Computed values

* single Ru impurity atom in glassy SiOₓ with x = 1.5, charge +2, mean over cells' lowest sites: r2SCAN (remark: this method missed its lab check; the glass is a bond-switching model) distance from Ru to its nearest atom 2.21 Å
* an extra Ru atom in amorphous ZrO2, charge +2, mean over cells' lowest sites: r2SCAN (remark: this method missed its lab check; a learned potential made the glass) distance from Ru to its nearest atom 2.04 Å
* an extra Ru atom in amorphous silicon oxycarbide with 9% C and no H, charge -1, mean over cells' lowest sites: r2SCAN (remark: this method missed its lab check; the glass is a bond-switching model) distance from Ru to its nearest atom 2.04 Å
* interstitial Ru impurity in hydrogenated silicon nitride dielectric (amorphous SiN:H, [H] = 20 at.%), charge +3, mean over cells' lowest sites: r2SCAN (remark: this method missed its lab check; the glass is a bond-switching model; charge or spin leaves the guest in some cells; an electronic state is unsure; the guest binds to a flaw of the glass in some cells) distance from Ru to its nearest atom 1.85 Å
* W in Im-3m, Ru on W's site at the 1/2⟨111⟩ screw dislocation, Burgers vector 1/2⟨111⟩, line along ⟨111⟩, one defect per 8.2 Å of line: PBEsol distance from Ru to its nearest atom (in the bulk) 2.74 Å, Löwdin charge of Ru (in the bulk) 0.20 e
* excess Ru atom in non-crystalline TiO$_{2}$, charge +2, mean over cells' lowest sites: r2SCAN (remark: this method missed its lab check; a learned potential made the glass) distance from Ru to its nearest atom 2.00 Å
* excess Ru atom in non-crystalline HfSiO$_{4}$, charge +1, mean over cells' lowest sites: r2SCAN (remark: this method missed its lab check; a learned potential made the glass) distance from Ru to its nearest atom 2.07 Å